DFT results

Ca<sub>8</sub>Te<sub>3</sub>SeF<sub>8</sub> (C2/m) by r2SCAN => average distance from the F site to its 4 nearest neighbors 2.344 Å